non-crystalline Ga-Zn oxide of metal composition Ga:Zn = 1:2, Zn atom (bonded to 4 O; 2.90 Å from the defect) at interstitial H (charge +1; as a hydroxyl; nearest metals Zn at 2.3 Å, Zn at 2.5 Å, Ga at 2.6 Å, Zn at 2.8 Å and Zn at 2.9 Å) by HSE06 on r2SCAN geometries (remark: such values missed their lab check; a learned potential made the glass) → electric quadrupole interaction constant C_Q(⁶⁷Zn) 25.0 MHz
amorphous In-Zn oxide (In:Zn = 2:1), Zn atom (bonded to 4 O at 1.97 to 2.05 Å), defect-free, quenched sample 4 by LAK on r2SCAN geometries (remark: such values missed their lab check; a learned potential made the glass; the sign means little, as η is near 1) → electric quadrupole interaction constant C_Q(⁶⁷Zn) 14.3 MHz
amorphous In-Zn oxide (In:Zn = 1:3), Zn atom (bonded to 4 O; 3.62 Å from the defect) at an O vacancy (charge 0; the missing O was bonded to 2 In and 2 Zn; nearest metals In at 1.5 Å, In at 2.0 Å, Zn at 2.5 Å, Zn at 2.9 Å and Zn at 3.0 Å) by HSE06 on r2SCAN geometries (remark: such values missed their lab check; a learned potential made the glass; includes a lasting rearrangement of the glass) → electric quadrupole interaction constant C_Q(⁶⁷Zn) -11.5 MHz
non-crystalline Ga-Zn oxide of metal composition Ga:Zn = 1:1, Zn atom (bonded to 4 O; 3.57 Å from the defect) at an O vacancy (charge +2; the missing O was bonded to 2 Ga and 2 Zn; nearest metals Ga at 1.9 Å, Zn at 2.2 Å, Zn at 2.3 Å, Ga at 3.3 Å and Zn at 3.6 Å) by DFT-r2SCAN (remark: such values missed their lab check; a learned potential made the glass; includes a lasting rearrangement of the glass) → electric quadrupole interaction constant C_Q(⁶⁷Zn) 34.8 MHz, quadrupolar asymmetry parameter η_Q 0.56
non-crystalline In–Ga–Zn oxide with [In]:[Ga]:[Zn] = 2:1:2, Zn atom (bonded to 4 O; 2.39 Å from the defect) at an O vacancy holding two H (charge +2; as one H on metal and a hydroxyl; the missing O was bonded to 1 In, 1 Ga and 1 Zn; nearest metals Ga at 1.7 Å, In at 2.3 Å, Zn at 2.4 Å, In at 3.3 Å and Zn at 3.4 Å) by LAK on r2SCAN geometries (remark: such values missed their lab check; a learned potential made the glass; the sign means little, as η is near 1) → electric quadrupole interaction constant C_Q(⁶⁷Zn) 23.9 MHz
non-crystalline In–Ga–Zn oxide with [In]:[Ga]:[Zn] = 2:1:3, Zn atom (bonded to 4 O and 1 H; to 5 O without the defect; 2.17 Å from the defect) at an O vacancy holding one H (charge -1; as H on metal; the missing O was bonded to 1 In and 2 Zn; nearest metals Zn at 1.2 Å, In at 1.8 Å, Zn at 2.0 Å, Zn at 3.2 Å and Zn at 3.3 Å) by HSE06 on r2SCAN geometries (remark: such values missed their lab check; a learned potential made the glass; it may ionize in a larger cell; metals trap two of the electrons, and in HSE06 such forms are almost never as stable as charge +1) → electric quadrupole interaction constant C_Q(⁶⁷Zn) 11.1 MHz
non-crystalline In–Ga–Zn oxide with [In]:[Ga]:[Zn] = 2:3:1, Zn atom (bonded to 4 O at 1.93 to 2.08 Å), non-defective cell, melt-quench realization 5 by LAK on r2SCAN geometries (remark: such values missed their lab check; a learned potential made the glass; the sign means little, as η is near 1) → electric quadrupole interaction constant C_Q(⁶⁷Zn) 17.4 MHz
non-crystalline In–Ga–Zn oxide with [In]:[Ga]:[Zn] = 1:3:6, Zn atom (bonded to 4 O; 1.98 Å from the defect) at an O vacancy (charge +2; the missing O was bonded to 1 In and 3 Zn; nearest metals Zn at 2.0 Å, Zn at 2.0 Å, In at 2.4 Å, Zn at 2.5 Å and Zn at 2.9 Å) by HSE06 on r2SCAN geometries (remark: such values missed their lab check; a learned potential made the glass) → electric quadrupole interaction constant C_Q(⁶⁷Zn) 26.8 MHz